DFT results

Crystal & System & Functional & Remark & Result \\
\hline
a free-standing (010) film of 6 cation layers cut from polar orthorhombic (Pca21) Hf0.5Zr0.5O2 & polar axis c, Hf and Zr in alternate planes, with 1 × (O replaced by 2 F) on each face per 27 Å² cell & PBEsol on r²SCAN+rVV10 geometries & not checked against measurements; the bare film is only metastable & formation energy of the F-substituted slab from the clean slab and HF with loss of H$_2$O, per O replaced by 2 F (negative if favourable) -2.379 eV \\
a free-standing (010) film of 4 cation layers cut from polar orthorhombic (Pca21) ZrO2 & polar axis c, with 2 × (O replaced by 2 F) on each face per 27 Å² cell & PBEsol on r²SCAN+rVV10 geometries & not checked against measurements; the bare film is only metastable; it may have no barrier to the lower form; only metastable & formation energy of the F-substituted slab from the clean slab and HF with loss of H$_2$O, per O replaced by 2 F (negative if favourable) -2.188 eV \\
free-standing HfO$_2$ slab (parent phase: tetragonal P42/nmc, orientation: (101), cation layers: 5) & indices for (a, b, c) = (3.6, 3.6, 5.2) Å, 3 H$_2$O(ads) per 45 Å² on each side & r²SCAN on r²SCAN+rVV10 geometries & the same calculation in r2SCAN+rVV10 missed its lab check; the bare film is only metastable; it may have no barrier to the lower form; only metastable & ΔE per adsorbed H$_2$O with respect to the clean film (negative when adsorption is favored) -1.302 eV \\